1. adsorbed SiH3 on the silicon-terminated (10-12) surface of TaSi2 already bearing 7.9 CH3 per square nanometer, surface cell area 1.53 nm²: optB88-vdW//rev-vdW-DF2 (remark: the same calculation in rev-vdW-DF2 missed its lab check on clean surfaces; the surface itself rearranges; the layer has a lower arrangement that the search missed) energy of formation from SiH4(g) and H2(g) -0.40 eV, adsorption energy difference from the bare surface (positive if weaker) 0.43 eV
2. monoclinic zirconia (P21/c), Al_Zr-Y_Zr associate, q = -2: r²SCAN (remark: such values missed their lab check) O 1s BE shift vs. defect-free bulk in the initial-state approximation (single atom 3.1 Å from the defect centre, higher-valued of 2 environments at this distance) -0.57 eV, initial-state O 1s BE shift vs. pristine bulk (one atom, 3.4 Å from defect center) -1.06 eV, initial-state O 1s BE shift vs. pristine bulk (one atom, 3.5 Å from defect center) -0.58 eV, oxygen 1s initial-state core-level shift (CLS) in binding energy with respect to the pristine crystal, for the one atom with the lower value among 2 inequivalent types 3.9 Å from the center of the defect -0.50 eV, O 1s BE shift vs. defect-free bulk in the initial-state approximation (single atom 3.9 Å from the defect centre, higher-valued of 2 environments at this distance) -0.40 eV, initial-state O 1s BE shift vs. pristine bulk (one atom, 4.2 Å from defect center) -0.55 eV
3. non-crystalline InGaZnO4, O atom (bonded to 2 In, 1 Ga and 1 Zn; 2.39 Å from the defect) at an O vacancy (charge +2; the missing O was bonded to 1 In, 1 Ga and 2 Zn; nearest metals Zn at 2.2 Å, Zn at 2.4 Å, Ga at 2.5 Å, In at 2.6 Å and Ga at 3.5 Å): r²SCAN (remark: such values missed their lab check; a learned potential made the glass) NQCC C_Q for ¹⁷O -3.26 MHz, quadrupolar asymmetry parameter ηQ 0.83
4. low-cristobalite SiO2(101) with 4.9 single silanol groups per square nanometre, reaction O-SiH2(NHtBu)* + OH → O-SiH2(OH)* + NHtBu (ligand's substitution by a radical; following O-H* + SiH2(NHtBu)2 → O-SiH2(NHtBu)* + tBuNH2; the grafted Si is bonded to one O of the surface), 1.63 nm² surface cell: HSE06-D3(BJ)//r2SCAN+rVV10 (remark: not checked against measurements) overall reaction energy, from separated reactants to separated products -0.61 eV, reaction energy from separated reactants to separated products, best site found -1.02 eV, reaction energy to the adsorbed product state, referenced to the separated reactants, before desorption -1.52 eV, desorption energy E_des (gaseous product) 0.91 eV
5. bare Ir(111), band of the Mo-Cl stretch of Cl bonded to Ir and Mo (one mode per cell) at the reacting site after the step MoO2Cl2 → MoOCl2* + O*, 1.0 nm² cell: GGA-PBEsol (remark: not checked against measurements; the product may have lower forms) integrated IR absorption intensity per cell, polarised along the surface normal 4.2 km/mol
6. bare TiO2 anatase (001), etch step NF3(g) → 2 F (each on 1 Ti) + NF (on 1 O), with the surface's Ti-O and Ti-O parted (NF3 breaking its N-F bond), 1.28 nm² surface cell: r2SCAN+rVV10 (remark: not checked against measurements; the surface is metastable, as it has a lower form) intrinsic barrier from the adsorbed state 0.23 eV, ΔETS (relative to the separated reactants) -0.15 eV, activation energy of the reverse reaction 4.81 eV, overall activation energy, taken as the largest climb from any state to a later one 0.23 eV
7. interstitial H near the HfO2/GaAs(110) interface, 0.0 Å into the GaAs from interface 2, the lower (110) face of GaAs against HfO2, bonded to 1 H at charge +1, bonded to 1 Hf at charge -1: HSE (remark: one site in one model; the defect moves or rebonds away from this site) total spin magnetisation in charge state +1 0.00 μB, length of the shortest bond formed by the H atom, with H, in the +1 charge state 0.751 Å, atomic charge of H in the intrinsic atomic orbital basis, charge state +1 0.05 e
8. amorphous In-Zn oxide (In:Zn = 2:1), O atom (bonded to 2 In and 1 Zn; 3.07 Å from the defect) at interstitial H (charge -1; as a hydroxyl; nearest metals Zn at 2.4 Å, Zn at 2.5 Å, In at 2.7 Å, In at 2.8 Å and In at 3.0 Å): r²SCAN (remark: such values missed their lab check; a learned potential made the glass; metals trap two of the electrons, and in HSE06 such forms are almost never as stable as charge +1; includes a lasting rearrangement of the glass; the sign means little, as η is near 1) NQCC C_Q for ¹⁷O 2.95 MHz, quadrupolar asymmetry parameter ηQ 0.91
9. tantalum (P42/mnm), S hopping between interstitial positions, highest saddle point for 3D diffusion, S coordinated by 7 Ta, host Ta displaced from lattice sites: r²SCAN nearest S–Ta separation 2.22 Å, S offset from the closest perfect-lattice Ta position (a vacancy) 1.47 Å, S hop length 1.84 Å
10. ZnTe (F-43m), interstitial Cr: HSE (remark: a lower state may be missing; the guest may have taken a host atom's site; spin-orbit coupling matters here, and is left out; less sure for a partly filled d or f shell; a charge may not be stable; this method missed its lab check) charge-state transition level (0/-) referenced to the VBM 2.27 eV, charge-state transition level (0/-) under the CBM 0.06 eV
11. beta-gallium oxide, Be_Ga-Cl_O associate, charge 0, on the Ga site with 4 O at 1.84 to 1.87 Å and the O site with 3 Ga at 1.84 to 1.94 Å, atom: Cl with 1 Be at 2.21 Å, 2 Ga at 2.35 Å and 2 O at 2.86 to 2.87 Å, part of the defect: PBEsol ΔSCF on r2SCAN geometries (remark: such values missed their lab check, which had only other elements) ΔEB(Cl 2p) relative to Cl_O (q = +1) -0.81 eV
12. wurtzite gallium nitride, Sn_Ga-v_N associate, charge +1, spin 1/2, about C1 symmetry, nucleus: Ga with 4 N at 1.94 to 1.96 Å, 5.18 Å from the atom with the most spin: HSE (remark: the isotropic part lacks core polarization) gallium-69 hyperfine parameter along the principal axis of weakest coupling 45.1 MHz, ⁶⁹Ga A-tensor eigenvalue of intermediate magnitude 45.3 MHz, ⁶⁹Ga A-tensor eigenvalue of largest magnitude 55.4 MHz